{"formula": "wurtzite Al0.67Sc0.33N(0001) film sandwiched between two Mo(110) electrodes under short-circuit boundary conditions", "case": "8 cation planes thick, ordered alloy with zigzag chains of the rarer cation, bcc Mo strained to fit the film, abrupt single-domain model, with W in place of the metal of the electrode's first plane at its top interface, at the top electrode", "xc": "RPBE on r2SCAN+rVV10 geometries", "remark": "the same calculation in r2SCAN+rVV10 missed its lab check; includes any change in the interface's bonding", "change in the electron barrier on polarization switching (pointing away from the electrode minus toward it) [eV]": -0.47}
{"formula": "a shorted capacitor of polar (Pca21) ZrO2 (001) between Re(0001) electrodes", "case": "8 cation planes thick, hcp Re strained to fit the film, abrupt single-domain model, polarization counted from cubic fluorite", "xc": "PBEsol with a finer k-mesh on r2SCAN+rVV10 geometries", "remark": "the same calculation in r2SCAN+rVV10 missed its lab check; the electrode is strained by up to 6.0%; includes any change in the interface's bonding", "change in the electron barrier on polarization switching (pointing away from the electrode minus toward it) [eV]": -0.83}
{"formula": "a shorted capacitor of polar (Pca21) ZrO2 (001) between RuAl(110) electrodes", "case": "8 cation planes thick, CsCl-type RuAl strained to fit the film, abrupt single-domain model, polarization counted from cubic fluorite", "xc": "LDA on r2SCAN+rVV10 geometries", "remark": "the same calculation in r2SCAN+rVV10 missed its lab check; includes any change in the interface's bonding", "change in the electron barrier on polarization switching (pointing away from the electrode minus toward it) [eV]": -0.39}
{"formula": "wurtzite Zn0.67Mg0.33O(0001) film sandwiched between two Au(111) electrodes under short-circuit boundary conditions", "case": "8 cation planes thick, ordered alloy with zigzag chains of the rarer cation, fcc Au strained to fit the film, abrupt single-domain model", "xc": "r2SCAN+rVV10", "remark": "this method missed its lab check; an electrode reconstructed; includes any change in the interface's bonding", "change in the electron barrier on polarization switching (pointing away from the electrode minus toward it) [eV]": 0.63, "effective screening length [Å]": 0.035}
{"formula": "short-circuited W(110)/ZrO2(001)/W(110) capacitor with a polar Pca2_1 film", "case": "8 cation planes thick, bcc W strained to fit the film, abrupt single-domain model, polarization counted from cubic fluorite, with 1/2 O added and 1/2 H added for each outermost cation at its top interface, at the bottom electrode", "xc": "PBEsol on r2SCAN+rVV10 geometries", "remark": "the same calculation in r2SCAN+rVV10 missed its lab check; includes any change in the interface's bonding", "change in the electron barrier on polarization switching (pointing away from the electrode minus toward it) [eV]": -0.31}
{"formula": "short-circuited capacitor of tetragonal P4mm PbZr0.5Ti0.5O3(001) with O-terminated IrO2(101) electrodes", "case": "11 cation planes thick, ending in PbO, ordered alloy, rutile IrO2 strained to fit the film, single domain", "xc": "PBEsol with a finer k-mesh on r2SCAN+rVV10 geometries", "remark": "the same calculation in r2SCAN+rVV10 missed its lab check; the electrode is strained by up to 5.9%; an interface reacted; includes any change in the interface's bonding", "change in the electron barrier on polarization switching (pointing away from the electrode minus toward it) [eV]": 0.42}
{"formula": "a shorted capacitor of wurtzite AlN (0001) between Pt(111) electrodes", "case": "8 cation planes thick, fcc Pt strained to fit the film, abrupt single-domain model, with 1/3 N removed for each outermost cation at its top interface, at the bottom electrode", "xc": "r2SCAN+rVV10", "remark": "this method missed its lab check; an electrode reconstructed; includes any change in the interface's bonding", "change in the electron barrier on polarization switching (pointing away from the electrode minus toward it) [eV]": 0.00, "effective screening length [Å]": 0.000}
{"formula": "short-circuited Ru(0001)/HfO2(111)/Ru(0001) capacitor with a polar Pca2_1 film", "case": "6 cation planes thick, hcp Ru strained to fit the film, abrupt single-domain model, polarization counted from cubic fluorite, with 1 O added for each outermost cation at its top interface, at the bottom electrode", "xc": "PBEsol with a finer k-mesh on r2SCAN+rVV10 geometries", "remark": "the same calculation in r2SCAN+rVV10 missed its lab check; includes any change in the interface's bonding", "change in the electron barrier on polarization switching (pointing away from the electrode minus toward it) [eV]": -0.13}